Computed values

According to MACE-MPA-0 (machine-learned potential), Br₆LaRbTl₂ (R3) has a C44 of 3.75 GPa, a VRH Poisson's ratio of 0.376, a longitudinal wave velocity of the polycrystalline aggregate of 1.825 km/s, a transverse sound velocity v_t of the polycrystalline aggregate of 0.813 km/s and a Debye temperature from elastic constants of 76.95 K.

According to PBEsol, H₅KRb₄ (R3̄m) (on the lattice of Cs4KH5) has a calculated energy gap of 2.80 eV.

At the PBEsol level, AlGaN₄Sc₂ (I4̄) (+1.6% biaxial strain in the (001) plane) shows an average volume per atom of 12.5 Å3/atom.

According to mBEEF, pyrite-type platinum diantimonide (-0.75% biaxial strain in the (001) plane) has a density of states within about 0.4 eV of the Fermi energy of 0.141 states/eV per atom, a strain energy E_s of 2.235 meV atom⁻¹ and a mean in-plane normal stress in the tension-positive convention of -2.216 GPa.